Ba2PtO4 in Cmmm; TASK; hole effective mass mh* harmonically averaged over directions 1.027 m0
rhombohedral AsBaBiO6Sr in No. 146; PBEsol; hole effective mass mh* harmonically averaged over directions 0.984 m0; Voigt–Reuss–Hill shear modulus 19.33 GPa; aggregate Young's modulus Y (VRH) 55.35 GPa; c11 191.4 GPa; c12 121.4 GPa
SrSbAsO6 in P312; mBJ (remark: doubtful); hole effective mass mh* harmonically averaged over directions 7.646 m0
monoclinic Ag3AsS2Te2 in No. 5; r2SCAN (remark: doubtful); hole effective mass mh* harmonically averaged over directions 0.264 m0
monoclinic Al2N4ScY in No. 10; mBJ; hole effective mass mh* harmonically averaged over directions 0.543 m0
tetragonal Be2CuGaS4 in No. 121; r2SCAN; hole effective mass mh* harmonically averaged over directions 0.655 m0
triclinic AlCu2InSe2Te2 in No. 1; LDA; hole effective mass mh* harmonically averaged over directions 0.158 m0
rhombohedral CSY2 in No. 160; r2SCAN; hole effective mass mh* harmonically averaged over directions 0.444 m0
Cu2ZnY2Se5 in Cm; r2SCAN (remark: doubtful); hole effective mass mh* harmonically averaged over directions 1.176 m0
tetragonal Al2SSn in No. 122; mTASK; hole effective mass mh* harmonically averaged over directions 1.732 m0
monoclinic GeMgN2 in No. 8; r2SCAN (remark: doubtful); hole effective mass mh* harmonically averaged over directions 1.383 m0
orthorhombic AlGa3P2Sb2 in No. 35; r2SCAN; hole effective mass mh* harmonically averaged over directions 0.168 m0
CdN6 in C2; r2SCAN; hole effective mass mh* harmonically averaged over directions 2.368 m0
triclinic LaLu3S8 in No. 1; vdW-DF2; hole effective mass mh* harmonically averaged over directions 1.185 m0
Na2MgSiSe4 in I-42m; N12; hole effective mass mh* harmonically averaged over directions 0.877 m0; Voigt–Reuss–Hill shear modulus 13.93 GPa; aggregate Young's modulus Y (VRH) 36.01 GPa; c11 38.45 GPa; c12 24.43 GPa
trigonal LuO6SbTi in No. 149; vdW-DF2 (remark: doubtful); hole effective mass mh* harmonically averaged over directions 2.555 m0